[r²SCAN+rVV10] a single Al adatom at a close-packed step of Au(100) (remark: this method missed its lab check on barriers): upper-terrace diffusion barrier (hopping) = 0.984 eV, barrier to adatom hopping along the ascending step edge, on the lower terrace side = 0.656 eV, hopping barrier for interlayer transport down the step, measured from the upper-edge site = 1.039 eV, Schwoebel barrier for hopping over the step edge (descent saddle less terrace saddle) = 0.105 eV, step-edge exchange barrier for downward transport, referenced to the adatom at the upper edge = 0.410 eV, saddle-point energy for step descent by exchange relative to the terrace-diffusion saddle point = -0.524 eV